When an O atom (neighbours In at 2.11 Å (which has 5 O), In at 2.23 Å (6 O), In at 2.25 Å (6 O), In at 2.33 Å (4 O); 3.52 Å from the defect) at an O vacancy (charge +1; the missing O was bonded to 3 In; nearest metals In at 2.1 Å, In at 2.3 Å, In at 2.4 Å, Ga at 3.6 Å and Zn at 3.7 Å) in a-InGaZnO4 at a low density of 5.53 g/cm³ is calculated with LAK on r²SCAN geometries (remark: a learned potential made the glass; this form is never the stable one in HSE06), the net s spin on the atom (in its PAW sphere) is 0.007 electrons and the net p spin on the atom (in its PAW sphere) is 0.042 electrons.